DFT results

Q: What does hybrid DFT (HSE06) give for orthorhombic Pd2NiPt3Ca3Ge6 [No. 22]?
A: The calculated band gap is 0.00 eV.

Task: estimate the hybrid DFT (HSE06) result for tetragonal Cu2Ag [No. 139].
Answer: calculated band gap 0.00 eV